DFT results

When ClF (chlorine monofluoride) (P2_1/c, monoclinic) (at p = 6 GPa) is calculated with DD-r2SCANH, the theoretical electronic band gap is 5.1 eV.
We ran optB88-vdW+U on LuSn2Zn (P4/nmm, tetragonal) and found that its electronic density of states near the Fermi level (within about 0.2 eV) is 0.417 states/eV per atom.
When S7Se3Sn3Ti2 (P3m1, trigonal) (uniaxial [11-20] strain of -1.5%) is calculated with r2SCAN+D3(BJ) (remark: without LO-TO splitting), the highest-frequency Γ mode without LO–TO splitting is 377 cm^-1.
When AlSSbSi (P3m1, trigonal) is calculated with MACE-MPA-0+D3(BJ) (machine-learned potential), the compression modulus is 33 GPa.